First-principles data

Crystal	Symmetry	Method	Computed smallest direct gap [eV]
Al2Ge2O7	C2/m, no. 12	EV93	4.369